Calculated properties

r²SCAN+rVV10 run on bilayer of H-MoSTe (Te-Mo-S from the bottom) on MoSe2 with its upper layer shifted 1/6 of the cell's long diagonal from AbA AbA stacking, sites lettered from the bottom, anions in capitals, strained to a common lattice, AbA BcB is at 1/3 (remark: not checked against measurements) finished: ΔE_tot w.r.t. AbA BcB stacking = 38.43 meV per unit cell, d_int (distance between the layers' facing atomic planes) = 3.808 Å, electrostatic potential step Δφ across the slab (vacuum above minus below) = -1424.8 mV
r²SCAN+rVV10//rev-vdW-DF2 run on SiH2Cl2 on the PF3-modified CoSi2(111) slab (silicon termination, initial PF3 surface density 1.8 per nm²), slab area 1.12 × 10⁻¹⁴ cm² per cell (remark: the same calculation in rev-vdW-DF2 missed its lab check on clean surfaces) finished: E_ads (negative if bound) = -0.43 eV, E_ads − E_ads(clean surface), positive if weaker = -0.07 eV
r2SCAN run on bixbyite scandium(III) oxide, defect pair of an interstitial H atom and an interstitial H atom, charge 0, C1 symmetry, local vibrational mode: the 4th highest of 4, mainly a rattling of the whole H2 molecule (remark: the structure may be metastable in r2SCAN) finished: fraction of the mode's kinetic energy on the other of the two defect H atoms = 0.64, kinetic energy distribution (KED) fraction for one of the two H atoms in the defect = 0.15, angular deviation from ⟨110⟩ of the motion of the other atom of the defect's hydrogen pair = 10 degrees
r²SCAN molecular dynamics run on (110)-oriented molybdenum with 1.2 × 10¹⁴ chlorine atoms/cm² added to its bare surface, recoil ejection of Cl from the surface, PKA: outermost Cl with 3 Cl–Mo bonds to the surface, direction: outward normal, cell: 0.84 nm², temperature: 0 K (remark: not checked against measurements) finished: outward kinetic energy of the emitted chlorine atom far from the surface, estimated for a recoil of 4.639 eV = 0.13 eV, outward kinetic energy of the emitted chlorine atom far from the surface, estimated for a recoil of 6.489 eV = 2.01 eV
HSE06 run on zircon-type hafnium orthosilicate, defect pair of a substitutional Al impurity at the Si site and a substitutional N impurity at the O site, charge +1, spin 1/2, about C1 symmetry, nucleus: O with 1 Si at 1.60 Å and 2 Hf at 2.13 to 2.33 Å, 2.49 Å from the atom with the most spin (remark: this charge is never the stable one) finished: oxygen-17 hyperfine interaction tensor eigenvalue closest to zero = -0.05 MHz, intermediate-magnitude principal value of the ¹⁷O hyperfine tensor = -0.34 MHz, principal component of A(¹⁷O) with the largest absolute value = -26.5 MHz, core-polarisation term of the isotropic ¹⁷O HFCC = 7.14 MHz
transition-state theory on RPBE//r²SCAN+rVV10 run on bare GaN(10-10), etch step *NH2 + *NH → *N + NH3(g) (NH3 forming from NH2 and a neighbouring NH; once the site has reacted with 3 HBr), 0.99 nm² cell (remark: not checked against measurements; the initial surface may have a lower form) finished: log10 of the first-order rate constant (s⁻¹) for crossing the reaction barrier at 25 °C = -33.5, log10 of the first-order rate constant (s⁻¹) for crossing the reaction barrier at 250 °C = -13.1, log10 of the first-order rate constant (s⁻¹) for crossing the reaction barrier at 600 °C = -2.2
RPBE on r²SCAN geometries run on tantalum heminitride (Ta2N) [P-31m], vanadium diffusion by exchange with a vacancy, occupying the Ta lattice site, associated with a missing Ta atom (remark: not checked against measurements) finished: vacancy–solute binding energy, positive for attraction = 0.17 eV
DD-PBE0 on HSE06 geometries run on MgO [Fm-3m], Li on Mg's site next to interstitial H, charge -1, spin 1/2, about C3v symmetry, nucleus: O with 6 Mg at 2.07 to 2.14 Å and 1 H at 2.28 Å, 2.28 Å from the atom with the most spin (remark: this charge is never the stable one) finished: a_iso(¹⁷O) = -28.2 MHz, ¹⁷O dipolar hyperfine coupling T (A∥ = a_iso + 2T) = -6.12 MHz, ¹⁷O nuclear quadrupole coupling e²Qq/h = 0.10 MHz, Voronoi atomic spin population ρ = 0.034 electrons
HSE06 run on luzonite Ga0.75Al0.25As [P-43m], substitutional Mo impurity at the Al site, alloy with ordered site occupancies finished: ZPL position for hole capture by a center of charge 0 = 0.89 eV, reorganisation energy λ for hole capture by a centre of charge 0 = 0.09 eV, PL peak position for radiative hole capture by the 0 charge state = 0.80 eV, emission FWHM at room temperature for hole capture in charge state 0 = 0.16 eV
DD-r²SCAN + one-dimensional multiphonon theory with HSE06 coupling run on w-aluminium nitride, defect pair of a substitutional Si impurity at the Al site and an Al vacancy defect, μ_tot(q = +2) = 2 μB, μ_tot(q = +1) = 3 μB, q = +2 in a metastable atomic configuration (remark: may be a broken-symmetry spin state; the spin is unsure; the pair isn't bound at some charges; the carrier changes its orbital on the way; such values missed their lab check badly, and real capture can be far faster) finished: σ_p (direct multiphonon, 300 K, q = +1) = 4.9e-18 cm²
r2SCAN run on YAl3N4 [Cm], interstitial O atom, alloy with ordered site occupancies (remark: the spin is unsure; a lower state may be missing) finished: unpaired electron count at charge +2 = 2, unpaired electron count at charge 0 = 0.0, unpaired electron count at charge -2 = 0.0, local magnetic moment on the O atom in charge state +2, within its PAW sphere = 0.01 μ_B
r²SCAN on HSE06 geometries run on h-boron nitride, defect pair of a substitutional Al impurity at the B site and a substitutional O impurity at the N site, at the measured lattice, charge 0, spin 1/2, about Cs symmetry, nucleus: Al with 3 N at 1.78 to 2.26 Å and 1 O at 1.88 Å, part of the defect, 2.34 Å from the atom with the most spin (remark: the isotropic part lacks core polarization) finished: ²⁷Al isotropic hyperfine coupling constant = 510 MHz, ²⁷Al dipolar hyperfine coupling b (A_∥ = a_iso + 2b) = 30.6 MHz
r²SCAN-D4/SMD//B3LYP-D4 with no outer waters run on aqueous-phase ligand exchange [Cu(H2O)4]⁺ + C9H6NO⁻ → [Cu(C9H6NO)(H2O)] + 3 H2O, ligand, in any protonation state: 8-hydroxyquinolinate (remark: the same calculation in ωB97M-V/SMD missed its lab check; the method's mean absolute error on like measurements is 10.1 log units) finished: base-10 logarithm of the binding constant K at 25 °C = 16.7
CCSD(T)//ωB97X-D3(BJ) run on gas-phase dissociative ionization e⁻ + Nb(O)HEt2 → NbHEt2 + O⁺ + 2 e⁻ (remark: not checked against measurements; a large triples correction) finished: E_th (thermochemical, 0 K) = 21.45 eV
r²SCAN+rVV10 run on Hf adatom on a free-standing 1T-HfS2 monolayer with a nearest-neighbour S divacancy across the layer, one vacancy in the top and one in the bottom face, adatom at its binding site (remark: this method missed its lab check) finished: vertical distance from the sheet midplane = 2.26 Å
r²SCAN+rVV10//rev-vdW-DF2 run on surface step Al(CH3O)(CH3)* → Al(CH3O)* + CH3* on Al-terminated ZrAl3(110) with the D0₂₃ structure (remark: this method puts whole depositions too far uphill) finished: reaction energy at infinite separation of the adsorbed species = 0.82 eV